Sn₂MoS₃Se₃ [R3] by DFT-r2SCAN (remark: doubtful: it includes the strain energy of another functional's geometry) -> energy of formation -0.46 eV per atom
ZrHfS₂ [Pmma] by SevenNet-l3i5 (machine-learned potential) -> energy of formation -1.47 eV per atom
Rb2MgHgF6 [Fm-3m] by PET-MAD-S 1.6 (machine-learned potential) (remark: without LO-TO splitting) -> top optical phonon 495 cm⁻¹
uranium arsenide [P6₃/mmc], initial structure: NiAs type by DFT-PBEsol -> energy relative to the Pm-3m structure 71.85 meV/atom, Poisson's ratio (Hill average) 0.304, longitudinal speed of sound in a polycrystal 3.535 km/s, transverse speed of sound in a polycrystal 1.877 km/s, elastic Debye temperature 218.2 K
SiSn [F-43m], +1.5% biaxial strain in the (111) plane by SCAN0 -> calculated band gap 1.53 eV
Ga₂Zr₂Fe [P4/mbm] by PET-OMat-S (machine-learned potential) -> elastic constant C11 93.24 GPa, elastic constant C12 136.9 GPa, elastic constant C13 100.6 GPa, elastic constant C33 185.0 GPa, elastic constant C44 110.7 GPa
Cr3NbTi2N6 [P3m1] by DFT-r2SCAN -> net moment 0.63 μB per atom
Ga₃Zn₄MnY₂ [P4̄m2] by HISS -> density of states within about 0.2 eV of the Fermi level 0.279 states/eV per atom, spin polarisation near the Fermi level -1.49 %, largest spin moment on one atom 4.466 μB
LaAuO3 [Ama2], on the lattice of LaCuO3 by DFT-PBEsol -> bulk modulus 154 GPa
La6In2C [Fm-3m], at 3 GPa by DFT-r2SCAN -> volume 28.6 Å³ per atom
Pd₃Co₇Fe₂ [Cm] by SevenNet-0 (machine-learned potential) (remark: doubtful: it relaxed to a cell whose proportions differ from the given one's by over 8%) -> bulk modulus 155 GPa
Pb₃MgTeS₂Se [P1], under 1.5 GPa by PET-MAD-S 1.6 (machine-learned potential) -> volume 26.5 Å³ per atom